Computed values

Calculations on Mg$_{2}$TaN$_{3}$ [C2/c, no. 15] (uniaxially strained by +0.75% along [010]) with DFT-r2SCAN yield a hole effective mass m$_{h}$* harmonically averaged over directions of 0.608 m0, an energy relative to the unstrained structure of 0.226 meV atom⁻¹ and a uniaxial stress σ (positive in tension) of 0.898 GPa.

With B1WC, we obtain for Be2Zn2STe3 [Pmm2] (at 2 GPa) a calculated band gap of 2.35 eV.